Simulation summary

| Crystal | Space group | Case | Theory | Remark | Result |
|---|---|---|---|---|---|
| orthorhombic ZnCu3O4 | Imm2 | - | PBE | - | density 5.852 g/cm3; average distance from each atom to its closest neighbor 1.983 Å; unit-cell parameter a 3.396 Å; length of lattice vector b 8.321 Å; c lattice constant 6.428 Å; mean Cu-site bond distance (CN = 5) 2.065 Å |
| trigonal Sn3ZrSe8 | P-3m1 | biaxially strained by +1.5% in the (0001) plane | rVV10 | - | atomic volume 27.2 Å3/atom |
| MnReS4 | P-1 | -2.25% uniaxial strain along [001] | PBE+D3(BJ) | - | unit-cell parameter a 6.208 Å; length of lattice vector b 6.207 Å; c lattice constant 6.190 Å; density 6.149 g/cm3; average distance from each atom to its closest neighbor 2.280 Å; d_min(S–first shell) 2.230 Å |
| RuPtNi2Ge4 | Pm | +1.5% biaxial strain in the (010) plane, other dimensions held | LDA | - | density of electronic states g(E) within roughly 0.2 eV on either side of the Fermi level 0.347 states/eV per atom; mean in-plane stress (negative in compression) 5.846 GPa |
| CdSeMoO6 | - | atomically thin sheet, isotropic in-plane strain of -3% | HSE06@PBE | - | calculated energy gap 5.03 eV |
| orthorhombic W2NbSi6 | C222 | - | PW91 | - | density of electronic states g(E) within roughly 0.2 eV on either side of the Fermi level 0.248 states/eV per atom |
| Pb2ScNbO6 | Amm2 | - | PBE | - | average electron effective mass 1.12 m₀ |
| HfSnSe4 | - | sheet | PBEsol | doubtful: it includes the strain energy of another functional's geometry | formation energy -0.76 eV/atom |
| monoclinic ordered Ge0.5Si0.5O2 | P21 | +1.5% biaxial (001) strain at constant perpendicular cell length | PBE | - | average distance from each atom to its closest neighbor 1.672 Å; d_min(Ge–first shell) 1.753 Å; longest Ge bond length in the first coordination shell 1.769 Å |
| Ba2AsNbO6 | P4/mmm | - | SCAN | - | density of electronic states g(E) within roughly 0.2 eV on either side of the Fermi level 0.060 states/eV per atom |
| trigonal MoZr2N3 | P-3m1 | -2.4% uniaxial strain parallel to [0001] | PET-OMat-S (machine-learned potential) | - | atomic volume 11.3 Å3/atom |
| tetragonal In4NSb3 | P-4m2 | - | WC | - | density of electronic states g(E) within roughly 0.2 eV on either side of the Fermi level 0.214 states/eV per atom |
| trigonal TaSiC2 | P3m1 | biaxially strained by +2.4% in the (0001) plane | AM05 | - | calculated energy gap 0.00 eV |
| orthorhombic ordered Mg0.5Zn0.5O | Pmmn | biaxially strained by +2% in the (010) plane | rigid-ion Morse (force field) | - | strain energy 7.092 meV atom⁻¹; mean in-plane stress (negative in compression) 5.803 GPa |
| GaAl3As4 | Cm | +4.5% shear strain between [001] and [010] | LDA | - | lowest ω_opt(Γ) (< 0 if imaginary) 61.77 cm-1 |
| BaSrZrTiO6 | Pmmm | at 4 GPa | PBE | - | average electron effective mass 0.61 m₀ |